Simulation summary

Hf2NbIn [Cmcm] by r²SCAN+rVV10 → shear elastic modulus 53 GPa, Young's modulus (Y) 138 GPa